Simulation summary

crystal	symmetry	case	theory	remark	result
AgZnInSe3	Cm	holes	r²SCAN + spin-orbit coupling	The undoped crystal's own electrons and holes change the coefficient by 10 μV/K or more up to 10¹⁹ per cm³ at 600 K and up to 10¹⁹ at 900 K, and the second set's often at heavier doping and lower temperature too. Those values, of which some even have their sign reversed, hang on the gap, and on giving electrons and holes the same relaxation time. r2SCAN usually makes a gap too narrow. HSE06 gives these bands a gap of 0.93 eV	Seebeck coefficient at 600 K (doping 1e+18 per cm³) 144 μV/K; Seebeck coefficient at 600 K (doping 1e+19 per cm³) 421 μV/K; Seebeck coefficient at 600 K (doping 1e+20 per cm³) 235 μV/K; Seebeck coefficient at 600 K (doping 1e+21 per cm³) 63 μV/K
diindium pentatelluride(I)	-	600 K	r²SCAN+rVV10	-	frequency below which heat is carried in 100 nm grains (50%) 29 cm-1; frequency below which heat is carried in 100 nm grains (90%) 68 cm-1
alpha-RuP4	P21/c	-	HSE06 + spin-orbit coupling	-	undoped conductivity over relaxation time (best conducting, 900 K) 0.0028 ×10¹⁸ per Ω m s; undoped conductivity over relaxation time (second, 900 K) 0.0025 ×10¹⁸ per Ω m s; undoped conductivity over relaxation time (third, 900 K) 0.0015 ×10¹⁸ per Ω m s
Cl2H2Zn	P42/mmc	-	r²SCAN+rVV10	At 298 K the displacement of H is too large for harmonic theory to hold	rms displacement along one axis at 0 K (Zn) 0.056 Å; rms displacement along one axis at 0 K (H) 0.259 Å; rms displacement along one axis at 0 K (Cl) 0.065 Å
ZrCl4	P2/c	at 300 K	r²SCAN+rVV10	-	median free path (heat carriers) 8.1 nm; median speed (heat carriers) 1.6 km/s; median lifetime (heat carriers) 4.7 ps
LaNiSn2	Cmcm	-	DFT (r2SCAN)	-	vibrational free energy (50 K) 23 meV/atom; vibrational free energy (100 K) 17 meV/atom; vibrational free energy (200 K) -8 meV/atom; vibrational free energy (298 K) -44 meV/atom; vibrational free energy (600 K) -199 meV/atom; vibrational free energy (1000 K) -465 meV/atom
Ag2CuF6	P21/c	-	DFT (r2SCAN)	-	mean on site force constant (Ag) 183 N/m; mean on site force constant (Cu) 260 N/m; mean on site force constant (F) 92 N/m
BaBiCuSe3	P21/m	-	r²SCAN and r²SCAN+rVV10	-	electronic permittivity 8.73; ionic permittivity 18.5; refractive index 2.95; birefringence 0.461; reflectance below the gap 0.244; electronic polarisability 28.6 Å³ per formula unit